Computed values

| Compound | Symmetry | System | Method | D(E) averaged from about 0.2 eV below to about 0.2 eV above EF [states/eV per atom] |
|---|---|---|---|---|
| (001) Zr2N surface | I41/amd | 11.9 Å slab | r2SCAN+SOC | 0.479 |